First-principles data

Formula; Case; Theory; Remark; Overall permeation barrier along the optimal minimum-energy path (MEP) through the glass, referenced to the isolated gas species [eV]; Diffusion activation energy ED (maximum along the most favourable pathway through the glass, measured from the most stable site) [eV]; ZPE correction to the permeation barrier [eV]
GeSe2 (amorphous); one Ne atom, single-cell bottleneck, center-to-nearest-atom distance 2.06 Å in the pristine glass, closest approach 2.75 Å between Ne and Se; r2SCAN+rVV10; "not checked against measurements; a learned potential made the glass; the top is approximate, as no saddle converged"; 0.47; 0.61; 0.02